Computed values

Compound & Space group & Theory & Elastic stiffness c44 [GPa] & ν$_{VRH}$ & Polycrystalline longitudinal elastic wave velocity v$_l$ [km s⁻¹] & Polycrystalline transverse sound velocity [km s⁻¹] & θ$_D$ from the mean sound velocity [K] \\
\hline
AgPdY$_2$ & #123 & PET-MAD-S 1.6 (machine-learned potential) & 27.67 & 0.327 & 3.881 & 1.969 & 232.2 \\
ZrMnPt2 & I-4m2 & PET-OMat-S (machine-learned potential) & 86.04 & 0.306 & 4.144 & 2.193 & 287.2 \\